Computed values

According to revPBE, tetragonal barium indium niobate (No. 123) ((001) biaxial strain, ε = +3%) has a reciprocal of the direction-averaged inverse hole effective mass of 0.708 m0.

According to MEAM (force field), rhombohedral Fe4Ni (No. 166) (P = 4.5 GPa) has a volume of 11.4 Å^3/atom.

According to MACE-MPA-0 (machine-learned potential), hexagonal Ta6TiSiC4 (No. 187) has an elastic modulus C44 of 92.45 GPa.

According to DFT-PBE, rhombohedral ordered Hf0.4Zr0.6O2 (No. 166) ((11-20) biaxial strain, ε = -1.5%) has a cell parameter along the c axis of 43.51 angstrom, a ρ_calc of 8.049 g/cc, an average nearest-neighbor distance of 2.173 angstrom, a shortest O–X distance (X in the first shell) of 2.162 angstrom, a longest O–neighbour distance in the first coordination sphere of 2.215 angstrom and a relative change in the (11-20) interplanar spacing of 1.396 %.

At the GFN1-xTB (tight binding) level, tetragonal ordered Si0.125Ge0.875 (No. 121) shows a volume of 24.0 Å^3/atom.

According to DFT-PBE, tetragonal NbRu2Al (No. 123) (strained +4.5% in shear between [110] and [001]) has a calculated band gap of 0.00 eV.

According to SevenNet-l3i5 (machine-learned potential), tetragonal Nb2V2GeSi (No. 99) has a lowest zone-center optical phonon frequency (negative if imaginary) of 102.3 cm⁻¹.

According to DFT-PBE, orthorhombic Ta5NbN6 (No. 44) ((001) biaxial strain, ε = +0.8%) has a calculated band gap of 0.00 eV.

According to DFT-PBEsol, monoclinic Ge2Sb2Se2Te3 (No. 8) has a volume of 28.1 Å^3/atom.

At the DFT-PBE level, trigonal NbWCN (No. 156) ((0001) biaxial strain, ε = +2.4%) shows a relative change in the (0001) interplanar spacing of -1.006 %.

According to DFT (LDA), rhombohedral ordered Sn2.5Ge0.5C2 (No. 160) has an average DOS within approximately ±0.2 eV of the Fermi level of 0.285 states/eV per atom.

At the DFT-PBE level, rhombohedral Hg2Zn5S6Se (No. 160) ((0001) biaxial strain, ε = -0.75%) shows a length of lattice vector a of 3.935 angstrom, a cell parameter along the c axis of 69.54 angstrom, a ρ_calc of 5.339 g/cc, an average nearest-neighbor distance of 2.394 angstrom, a shortest Hg–X distance (X in the first shell) of 2.531 angstrom and a longest Hg–neighbour distance in the first coordination sphere of 2.639 angstrom.